Computed values

orthorhombic Sr3Ga2O6 [Cmc21]
functional: TASK
TASK-calculated energy separation between the lowest direct gap and the fundamental gap: 0.01 eV